DFT results

compound; case; theory; remark; intensity-weighted harmonic frequency ΣI_iω_i/ΣI_i [cm-1]
(101) surface of α-cristobalite SiO₂ with 4.9 Q³ silanols/nm²; "band of the torsion of CH3 bonded to C (mixed with the skeletal bend at N bonded to two C and Hf; 2 modes per cell) at the reacting site after the step O-H* + Hf(NEt2)4 → O-Hf(NEt2)3* + HNEt2, 1.6 nm² surface cell"; rev-vdW-DF2; "such values missed their lab check in r2SCAN+rVV10; the product may have lower forms; less sure, as it couples to atoms that were held"; 304